Computed values

MgPb2S2Se (space group P-3m1), neutral Pb-on-S antisite, 24-atom cell, from the pure elements / DFT (LDA) (remark: doubtful: it includes the strain energy of another functional's geometry) / E$_f$ 3.37 eV
YPt2Cu2 (space group I4/mmm), neutral Pt-on-Cu antisite, 25-atom cell, from the pure elements / DFT-HSE06 (remark: doubtful: it includes the strain energy of another functional's geometry) / E$_f$ -0.27 eV
TiAgAl$_2$ (space group No. 119), neutral aluminum vacancy (site 2 of 2), 36-atom supercell, referenced to the pure elements / DFT-PBEsol / E$_f$ 1.95 eV
In$_7$P$_5$As$_2$ (space group No. 1), neutral phosphorus vacancy (site 1 of 5), 28-atom supercell, referenced to the pure elements / DFT (LDA) (remark: doubtful: it includes the strain energy of another functional's geometry) / E$_f$ 2.68 eV
Ir$_3$Rh (space group No. 123), neutral iridium vacancy (next to 8 Ir and 4 Rh), Ir-rich limit, 32-atom supercell / DFT-HSE06 (remark: doubtful: it includes the strain energy of another functional's geometry) / E$_f$ 2.00 eV
IrPdCuGa (space group No. 216), neutral copper-on-gallium antisite defect, 32-atom supercell, referenced to the pure elements / r2SCAN+D3(BJ) / E$_f$ 1.90 eV
Mo4S3Se3Te2 (space group Cm), neutral Mo vacancy (site 1 of 4), 24-atom cell, from the pure elements / rev-vdW-DF2 (remark: doubtful: it relaxed to a cell whose proportions differ from the given one's by over 8%) / E$_f$ 5.26 eV
RbTaSBr4 (space group C2), neutral Br vacancy (2-fold site), 28-atom cell, from the pure elements / DFT (LDA) (remark: doubtful: it includes the strain energy of another functional's geometry) / E$_f$ 3.60 eV
MgSc$_{14}$Hf (space group No. 123), neutral scandium interstitial, 32-atom supercell, referenced to the pure elements / DFT-HSE06 (remark: doubtful: it includes the strain energy of another functional's geometry) / E$_f$ 2.09 eV
Ag$_2$TeS (space group No. 7), neutral silver vacancy (next to 3 Ag, 1 S and 2 Te), 32-atom supercell, referenced to the pure elements / optB88-vdW (remark: doubtful: it includes the strain energy of another functional's geometry) / E$_f$ 0.43 eV
Nb$_3$WSeTe$_7$ (space group No. 8), neutral tellurium interstitial, 36-atom supercell, referenced to the pure elements / rVV10 / E$_f$ 2.25 eV
NbAu$_2$ (space group No. 139), neutral gold vacancy, Nb-rich limit, 27-atom supercell / PBEsol+SOC / E$_f$ 1.56 eV
CaLa2RuO6 (space group P21/c), neutral Ca-on-Ru antisite, 40-atom cell, from the pure elements / BEEF-vdW (remark: doubtful: it includes the strain energy of another functional's geometry) / E$_f$ -3.22 eV
HfWZn4 (space group F-43m), neutral N interstitial, 24-atom cell, from the pure elements / AM05 (remark: doubtful: it includes the strain energy of another functional's geometry) / E$_f$ -0.54 eV
CdTiTeO$_6$ (space group No. 149), neutral interstitial copper, 27-atom supercell, referenced to the pure elements / SevenNet-l3i5 (machine-learned potential) / E$_f$ 1.10 eV
VFe$_2$Pt$_9$ (space group No. 123), neutral vanadium-on-platinum antisite defect (site 1 of 4), 48-atom supercell, referenced to the pure elements / DFT-PBEsol (remark: doubtful) / E$_f$ -0.73 eV
CaLa$_2$SbN (space group No. 123), neutral calcium vacancy, 30-atom supercell, referenced to the pure elements / MACE-MPA-0 (machine-learned potential) / E$_f$ 0.15 eV
Sc$_2$InN$_3$ (space group No. 123), neutral nitrogen vacancy (next to 4 In and 2 Sc), 48-atom supercell, referenced to the pure elements / SevenNet-0 (machine-learned potential) / E$_f$ 1.97 eV
orthorhombic CuGaSiO4 (space group #24), point defect F_i[0], vs. pure elements, 28 atoms/cell / MS-PBEl (remark: doubtful: it includes the strain energy of another functional's geometry) / E$_f$ -1.94 eV
CuSO$_4$ (space group No. 62), neutral copper interstitial, 48-atom supercell, referenced to the pure elements / r2SCAN+D3(BJ)-ATM (remark: not the ground state; doubtful: it includes the strain energy of another functional's geometry) / E$_f$ 0.66 eV
Ag$_2$Cu$_3$Al$_2$ (space group No. 160), neutral copper vacancy (next to 3 Al and 9 Cu), 28-atom supercell, referenced to the pure elements / MACE-MPA-0 (machine-learned potential) / E$_f$ 1.02 eV
Na$_2$AcYSe$_4$ (space group No. 10), neutral actinium-on-yttrium antisite defect, 32-atom supercell, referenced to the pure elements / DFT-HSE06 (remark: doubtful: it includes the strain energy of another functional's geometry) / E$_f$ -0.07 eV
V$_2$Mo$_2$Al$_3$ (space group No. 166), neutral vanadium vacancy, 28-atom supercell, referenced to the pure elements / TM (remark: doubtful: it includes the strain energy of another functional's geometry) / E$_f$ 2.21 eV
K$_2$PbHfSe$_4$ (space group No. 10), neutral lead vacancy, 32-atom supercell, referenced to the pure elements / SevenNet-0 (machine-learned potential) / E$_f$ 1.55 eV
HfZrCTe (space group No. 164), neutral carbon vacancy (next to 6 Zr), 32-atom supercell, referenced to the pure elements / DFT-PBEsol / E$_f$ 2.97 eV
WMoSSe$_2$Te (space group No. 156), neutral sulfur-on-tungsten antisite defect (next to 6 Se), 48-atom supercell, referenced to the pure elements / optB88-vdW (remark: doubtful: it includes the strain energy of another functional's geometry) / E$_f$ 5.03 eV
BaSbAs2 (space group C2/m), neutral H interstitial, 32-atom cell, from the pure elements / DFT-HSE06 (remark: doubtful: it includes the strain energy of another functional's geometry) / E$_f$ 1.05 eV
PdAu$_2$Zn$_2$ (space group No. 166), neutral gold vacancy, 35-atom supercell, referenced to the pure elements / r2SCAN+SOC (remark: doubtful: it includes the strain energy of another functional's geometry) / E$_f$ 0.74 eV
CdSbO$_3$ (space group No. 146), neutral antimony vacancy (site 1 of 2), 30-atom supercell, referenced to the pure elements / DFT-r2SCAN (remark: doubtful) / E$_f$ 1.97 eV
Hf3Cu4Si4 (space group C2/m), neutral H interstitial, 33-atom cell, from the pure elements / DFT (LDA) (remark: doubtful: it includes the strain energy of another functional's geometry) / E$_f$ 0.11 eV
Tl$_4$ZrTe$_4$ (space group No. 12), neutral thallium vacancy (5-fold site), 27-atom supercell, referenced to the pure elements / r2SCAN+rVV10 / E$_f$ 1.21 eV
Mg2Cd2S3Te (space group Cmmm), neutral Cd-on-Mg antisite, 32-atom cell, from the pure elements / DFT-HSE06 (remark: doubtful: it includes the strain energy of another functional's geometry) / E$_f$ 1.56 eV